Task: estimate the r²SCAN+rVV10 result for orthorhombic antipolar Hf0.5Zr0.5O2 (space group No. 61, Pbca) containing calcium on 6.25% of its cation sites and charge-balancing oxygen vacancies on 3.12% of its O sites (epitaxially strained to the (001) plane of the polar phase at +2% biaxial strain, in its own lowest-energy orientation, single Hf15Zr15Ca2O62 SQS).
Answer: Q_Bader(Ca), mean 1.59 e, Q_Bader(Hf), mean 2.72 e, Q_Bader(Zr), mean 2.68 e and Q_Bader(O), mean -1.36 e

Task: estimate the r²SCAN+rVV10 result for antipolar orthorhombic (Pbca) Hf0.75Zr0.25O2 with Ca on 3.12% of the cation sites and compensating vacancies on 1.56% of the O sites (stress-free, one quasi-random Hf23Zr8CaO63 cell).
Answer: Q_Bader(Ca), mean 1.58 e, Q_Bader(Hf), mean 2.73 e, Q_Bader(Zr), mean 2.69 e and Q_Bader(O), mean -1.36 e